First-principles data

r²SCAN shifted to the HSE06 gap gives Cm5Tc2O12 (C2/m) a b-axis refractive index at 589 nm of 1.99, an index of refraction at 589 nm for light polarized 22° from the c-axis of 2.39 and a 589 nm refractive index along an indicatrix axis inclined at 39° to a of 2.51.
r²SCAN+rVV10 shifted to the HSE06 gap gives trigonal Li2CeBr6 (P-31m, no. 162) a refractive index perpendicular to the c axis at 589 nm of 2.16 and a refractive index at 589 nm for light polarized along c of 2.06.
r²SCAN shifted to the HSE06 gap gives monoclinic KCd2P3O10 (P21/m, no. 11) a b-axis refractive index at 589 nm of 1.66, a 589 nm refractive index along an indicatrix axis inclined at 43° to a of 1.66 and an index of refraction at 589 nm for light polarized 26° from the c-axis of 1.67.
r²SCAN shifted to the HSE06 gap predicts that BiInO3 (Pna21) has an a-axis refractive index at 589 nm of 2.36, a b-axis refractive index at 589 nm of 2.39 and a refractive index at 589 nm for light polarized along c of 2.32.
r²SCAN shifted to the HSE06 gap predicts that monoclinic BaC2 (C2/c, no. 15) has a 589 nm refractive index along an indicatrix axis inclined at 5° to a of 1.82, a refractive index at 589 nm approximately along c* of 1.92 and a b-axis refractive index at 589 nm of 1.96.
r²SCAN shifted to the HSE06 gap gives orthorhombic LiHgPu2O8 (Cmmm, no. 65) an a-axis refractive index at 589 nm of 2.47, a b-axis refractive index at 589 nm of 2.66 and a refractive index at 589 nm for light polarized along c of 3.00.
r²SCAN+rVV10 shifted to the HSE06 gap gives monoclinic LaAgI4 (C2/m, no. 12) a 589 nm refractive index along an indicatrix axis inclined at 5° to a of 2.23, a b-axis refractive index at 589 nm of 2.29 and a refractive index at 589 nm approximately along c* of 2.32.
r²SCAN+U+rVV10 shifted to the HSE06 gap gives triclinic Li2PbMoCl8 (P-1, no. 2) a 589 nm refractive index along an indicatrix axis inclined at 28° to a of 1.83, an index of refraction at 589 nm for light polarized 47° from the c-axis of 2.01 and a refractive index n at 39° from [010] (λ = 589 nm) of 2.17.
r²SCAN+rVV10 shifted to the HSE06 gap gives monoclinic Ca6As2PCl3 (C2/m, no. 12) a refractive index at 589 nm normal to the ab plane of 2.53, a b-axis refractive index at 589 nm of 2.73 and an a-axis refractive index at 589 nm of 2.74.
r²SCAN+rVV10 shifted to the HSE06 gap gives Be2Te7Cl6 (Pnnm) an a-axis refractive index at 589 nm of 4.01, a b-axis refractive index at 589 nm of 2.64 and a refractive index at 589 nm for light polarized along c of 3.77.
r²SCAN+rVV10 shifted to the HSE06 gap predicts that rhombohedral K2InAsCl6 (R3, no. 146) has a refractive index perpendicular to the c axis at 589 nm of 2.64 and a refractive index at 589 nm for light polarized along c of 2.66.
r²SCAN+rVV10 shifted to the HSE06 gap predicts that Cs3SnPSe7 (P-1) has a 589 nm refractive index along an indicatrix axis inclined at 4° to a of 2.32, an index of refraction at 589 nm for light polarized 43° from the c-axis of 2.38 and an index of refraction at 589 nm for light polarized 47° from the c-axis of 2.61.
r²SCAN shifted to the HSE06 gap + SOC gives rhombohedral TlBiZn2Cl8 (R-3, no. 148) a refractive index perpendicular to the c axis at 589 nm of 2.08 and a refractive index at 589 nm for light polarized along c of 2.09.
r²SCAN+rVV10 shifted to the HSE06 gap gives triclinic C13H17NO3 (P-1, no. 2) a refractive index n at 25° from [010] (λ = 589 nm) of 1.56, a 589 nm refractive index along an indicatrix axis inclined at 30° to a of 1.78 and an index of refraction at 589 nm for light polarized 51° from the c-axis of 2.00.
r²SCAN shifted to the HSE06 gap gives monoclinic LiNiPaSe3 (P21/m, no. 11) a b-axis refractive index at 589 nm of 3.34, a 589 nm refractive index along an indicatrix axis inclined at 38° to a of 2.86 and an index of refraction at 589 nm for light polarized 30° from the c-axis of 4.35.
r²SCAN+rVV10 shifted to the HSE06 gap predicts that orthorhombic ordered RbCuSe0.5S0.5 (Amm2, no. 38) has an a-axis refractive index at 589 nm of 2.58, a b-axis refractive index at 589 nm of 1.86 and a refractive index at 589 nm for light polarized along c of 2.14.
r²SCAN+rVV10 shifted to the HSE06 gap gives monoclinic C5H12ClGaO (P21/c, no. 14) a b-axis refractive index at 589 nm of 1.57, a refractive index at 589 nm normal to the ab plane of 1.57 and an a-axis refractive index at 589 nm of 1.59.
r²SCAN shifted to the HSE06 gap + SOC gives trigonal Ca6N3H2I (P-3m1, no. 164) a refractive index perpendicular to the c axis at 589 nm of 2.29 and a refractive index at 589 nm for light polarized along c of 2.39.
r²SCAN+rVV10 shifted to the HSE06 gap gives tetragonal LaYO2I2 (P4mm, no. 99) a refractive index perpendicular to the c axis at 589 nm of 2.20 and a refractive index at 589 nm for light polarized along c of 2.09.
r²SCAN+rVV10 shifted to the HSE06 gap gives orthorhombic Ag3PaCl8 (C222, no. 21) an a-axis refractive index at 589 nm of 2.02, a b-axis refractive index at 589 nm of 1.98 and a refractive index at 589 nm for light polarized along c of 2.01.
r²SCAN+rVV10 shifted to the HSE06 gap predicts that monoclinic ordered K0.5Na1.5AuBi (Pm, no. 6) has a b-axis refractive index at 589 nm of 2.87, a 589 nm refractive index along an indicatrix axis inclined at 41° to a of 4.00 and an index of refraction at 589 nm for light polarized 28° from the c-axis of 3.64.
r²SCAN shifted to the HSE06 gap predicts that orthorhombic Ca2ScGaS5 (Cmc21, no. 36) has an a-axis refractive index at 589 nm of 2.53, a b-axis refractive index at 589 nm of 2.47 and a refractive index at 589 nm for light polarized along c of 2.51.
r²SCAN shifted to the HSE06 gap + SOC gives monoclinic ordered WSe0.5S1.5 (Pm, no. 6) a refractive index at 589 nm normal to the ab plane of 3.05, a b-axis refractive index at 589 nm of 4.43 and an a-axis refractive index at 589 nm of 4.43.
r²SCAN+rVV10 shifted to the HSE06 gap gives monoclinic CH8AsN3O4 (P21/c, no. 14) a b-axis refractive index at 589 nm of 1.57, a 589 nm refractive index along an indicatrix axis inclined at 9° to a of 1.64 and a refractive index at 589 nm approximately along c* of 1.66.